Measurements on KEuGeS4 (P21) find a band gap of 1.71 eV (monoclinic). With HSE06, we obtain for KEuGeS4 in P21, No. 4 (on the r2SCAN+rVV10 structure) a calculated band gap of 0.73 eV.